trigonal CdAl₂GeO₆ (P3̄m1, no. 164); MACE-MPA-0+D3(BJ) (machine-learned potential); lowest ω_opt(Γ) (< 0 if imaginary) 65.81 1/cm
tetragonal Rb₄NaInLi₂Te₄ (I4̄2m, no. 121); r²SCAN; lowest ω_opt(Γ) (< 0 if imaginary) 12.25 1/cm
orthorhombic TaRhCoPt (Pmmm, no. 47); PBEsol; lowest ω_opt(Γ) (< 0 if imaginary) 107.2 1/cm
tetragonal CaNi₂AlIn (I4̄m2, no. 119); MACE-MPA-0 (machine-learned potential); lowest ω_opt(Γ) (< 0 if imaginary) 102.9 1/cm